[r²SCAN on HSE06 geometries] cubic In₂O₃, substitutional Zn on the In site (Zn_{In}), charge 0, spin 1/2, on the In site with 6 O at a mean 2.19 Å, about C2 symmetry, nucleus: In with 6 O at 2.12 to 2.24 Å, 4.93 Å from the atom with the most spin, mean of 2 alike (remark: a lower, rearranged state exists): indium-115 quadrupole coupling constant eQV_zz/h = -115 MHz, net spin within the atom's Voronoi cell = 0.000 electrons